First-principles data

compound, method, remark, "log10 of the forward rate constant in s⁻¹ at 200 °C, per site at unit coverages", "log10 of the forward rate constant in s⁻¹ at 300 °C, per site at unit coverages", "log10 of the forward rate constant in s⁻¹ at 400 °C, per site at unit coverages"
Ti(C₂H₅)F₃(a) + H(a) → TiF₃(a) + C₂H₆(a) on Al₃Ti(110) (Al-terminated), harmonic transition-state theory on r²SCAN+rVV10//rev-vdW-DF2, the same calculation in rev-vdW-DF2 missed its lab check on barriers, 5.2, 6.7, 7.8